r²SCAN+rVV10 gives a surface Ni atom (bonded to 4 Si, and to Si of the adsorbate; level with the adsorbate-free surface's top heavy atom) beside reacted Si2H6 (split into H4Si2 (on Ni) and 2 × H (on Si)) on bare (010) surface of NiSi (space group Pnma, b < a and b < c) (θ = 0.89 nm⁻²) (remark: the thin slab distorts; the surface is metastable, as it has a lower form; other products may be lower) a minimum Ni–Si bond length of 2.31 Å, a Ni-Si bond length (max) of 2.44 Å and a bond length between surface Ni and adsorbate Si of 2.34 Å.
DFT (r2SCAN) predicts that a Zn atom (bonded to 4 O; 1.96 Å from the defect) at an O vacancy holding one H (charge +1; as H on metal; the missing O was bonded to 1 In and 3 Zn; nearest metals Zn at 2.0 Å, Zn at 2.1 Å, Zn at 2.4 Å, In at 2.5 Å and In at 3.0 Å) in amorphous In-Ga-Zn oxide (In:Ga:Zn = 3:1:1) (remark: not checked against measurements; a learned potential made the glass; without the cell's charged background, about 0.2 eV higher per unit of positive charge; with the core hole its sign may differ) has an initial-state chemical shift of the Zn 1s binding energy from its mean in the defect-free film of 0.23 eV and a change in the atom's initial-state Zn 1s binding energy on introducing the defect of 0.41 eV.
DFT (r2SCAN) gives an O atom (bonded to 2 In and 1 Ga; to 3 In and 1 Ga without the defect; 3.75 Å from the defect) at interstitial H (charge -1; as a hydroxyl; nearest metals Zn at 2.4 Å, Ga at 2.5 Å, Zn at 3.0 Å, In at 3.2 Å and Ga at 3.3 Å) in a-In–Ga–Zn–O with cation ratio In:Ga:Zn = 4:2:3 (remark: not checked against measurements; a learned potential made the glass; it may ionize in a larger cell; metals trap two of the electrons, and in HSE06 such forms are almost never as stable as charge +1; includes a lasting rearrangement of the glass; without the cell's charged background, about 0.2 eV higher per unit of positive charge; with the core hole its sign may differ) an initial-state chemical shift of the O 1s binding energy from its mean in the defect-free film of -0.17 eV and a change in the atom's initial-state O 1s binding energy on introducing the defect of -0.71 eV.
hybrid DFT (HSE06) gives Fe substituting for Al in α-Al2O3 (charge -2, spin 3/2, about C3 symmetry, nucleus: O with 3 Al at 1.77 to 1.87 Å and 1 Fe at 2.02 Å, 2.02 Å from the atom with the most spin, mean of 3 alike) a principal component of A(¹⁷O) with the smallest absolute value of -5.01 MHz, an intermediate-magnitude principal value of the ¹⁷O hyperfine tensor of -5.63 MHz, a ¹⁷O principal hyperfine coupling constant (largest in magnitude) of -9.73 MHz and a core-polarization contribution to the ¹⁷O isotropic hyperfine coupling constant of 0.54 MHz.
scalar-relativistic ωB97M-V gives an isolated neutral Ga–Ag atom pair (lowest electronic state found, classical scattering, repulsive part of the potential, vs. center-of-mass energy) (remark: not checked against measurements) a transport cross section at 100 eV of 4.41 Å², a transport cross section at 300 eV of 2.83 Å², a transport cross section at 1000 eV of 1.52 Å² and a transport cross section at 3000 eV of 0.813 Å².
DFT (r2SCAN) gives a Ga interstitial in β-Ga2O3 (ground-state configuration in each charge state) (remark: not checked against measurements) a lowest principal value of the elastic dipole tensor for q = +1, EF = E_VBM (positive = expansive) of 19.1 eV, a middle of the three eigenvalues of the elastic dipole P, charge state q = +1, Fermi level pinned at the VBM, P > 0 for expansion of 21.5 eV and a largest principal value of the elastic dipole tensor in charge state +1 with the Fermi level at the VBM (positive for lattice expansion) of 25.3 eV.
DFT-PBEsol predicts that the band of the Si-H stretch of SiH bonded to three N (9 modes per cell) on β-Si3N4(0001) with 6.0 Si-H and 6.0 NH per nm² (slab model with a cell area of 1.5 nm²) (remark: not checked against measurements) has a surface-normal component of the infrared intensity per cell of 260 km/mol.
HSE06-D3(BJ)//r²SCAN+rVV10 with a ωB97M-V cluster correction predicts that the reaction SiH3(g) + H* → SiH4(g) (abstraction by a radical) at a surface Ge atom on hydrogen-passivated germanium (111) surface (1.25 nm² simulation cell) (remark: not checked against measurements; its electronic state is in doubt) has an energy change from separated reactants to products still adsorbed on the surface of -1.15 eV and an E_des of the gaseous product of 0.21 eV.
r²SCAN ΔSCF on r²SCAN+rVV10 geometries gives an O atom (in Cl3MoO; bonded to Mo) of the adsorbed product of the step O-H* + MoOCl4 → O-MoOCl3* + HCl on α-cristobalite SiO2(101) surface with 4.9 single silanol groups per nm² (θ = 0.61 nm⁻²) (remark: its lab check passed, but had no case like this; the product may have lower forms; less sure, as electrons probably drifted into a level that the hole pulls down) an O 1s core-electron binding energy (CEBE) from the adsorbate-free substrate's vacuum level on a scale anchored to one measured line of 538.44 eV, an O 1s binding energy shift relative to the substrate peak of 0.47 eV and a ΔBE_final(O 1s) vs. substrate peak of -1.76 eV.
PBEsol + harmonic transition-state theory on rescaled r²SCAN geometries and vibrations predicts that an added fluorine atom in amorphous W2N (mean of per-cell values, not corrected for tunneling) (remark: not checked against measurements; the glass itself settled at a site, which makes this unsure; a most stable site has a host atom moved to another place, and a lower one may have been missed; a cell of the glass isn't fully settled; leaves out a cell with no converged saddle; for H in metallic glasses such barriers are mostly above the measured ones; a learned potential made the glass; may be off by several orders of magnitude) has a log₁₀(D/m² s⁻¹) at 25 °C of -56.1, a log₁₀(D/m² s⁻¹) at 100 °C of -46.2 and a log₁₀(D/m² s⁻¹) at 400 °C of -28.7.
BEEF-vdW on rescaled rev-vdW-DF2 geometries predicts that one carbon atom incorporated on the tantalum sublattice of TaSi2 at 0.8 Å below the silicon-terminated (10-12) face (structural relaxation displaces carbon from the site) (remark: the same calculation in rev-vdW-DF2 missed its lab check on pure metals; metastable, as a structure with a displaced host atom lies over 1 eV lower; reference state: a host atom moved far off its site; reference state: metastable, as the impurity lies lower away from the site) has a solute segregation energy (zero at the corresponding site 4.2 Å deep, negative where this site is more stable) of -1.59 eV.
PBE0-D3(BJ)/SMD//B3LYP-D4 predicts that the reaction in which aqueous H2O2 oxidizes the germanium–germanium bond of the GeH(SiH3)2-GeH3 cluster model for SiGe (oxidation in a single elementary step, 1 molar etchant, 3 more waters included explicitly) (remark: this method missed its lab check; B3LYP-D4 and ωB97M-V disagree, so the saddle may be misplaced; ωB97M-V's barriers for Ge and SiGe are far above those from measured etch rates) has a Gibbs free energy barrier at 25 °C (largest rise from the reactants or any preceding minimum) of 159.3 kJ mol⁻¹ and a log10(k_Eyring/s⁻¹) per bond at 25 °C with 1 mol/L etchant of -15.1.
harmonic transition-state theory on RPBE//rev-vdW-DF2 gives Ru(PF3)* → Ru* + PF3* on the Al-terminated (100) surface of RuAl a log10(k1/s⁻¹), forward step, T = 200 °C of -2.8, a log10(k1/s⁻¹), forward step, T = 300 °C of 0.1 and a log10(k1/s⁻¹), forward step, T = 400 °C of 2.1.
rev-vdW-DF2 gives Ti(HF)NF2 on N/Ti-terminated TiN(100) (remark: a bond is so stretched that an adsorbate may be little more than its pieces; some starts fell apart, so it may be short-lived) a closest Ti(ads)–N(surf) contact of 1.96 Å, a shortest Ti-Ti bond length at the adsorbate/surface interface of 2.74 Å, a closest F(ads)–Ti(surf) contact of 2.15 Å, a closest N(ads)–Ti(surf) contact of 1.89 Å, a d(F–H) in the adsorbate of 1.00 Å and a longest intra-adsorbate Ti-F bond length of 2.03 Å.
PBE0-D3(BJ)//ωB97X-D3(BJ) gives the IrOBr2⁻ + O dissociation channel of electron attachment to an isolated IrO2Br2 molecule (remark: not checked against measurements) a thermodynamic threshold (T = 0 K) of 0.41 eV.
ωB97M-V//ωB97X-D3(BJ) gives the breakup of the free negative ion GeOI⁻ into GeI⁻ and O fragments (remark: not checked against measurements) a dissociation energy D_0 of 6.19 eV.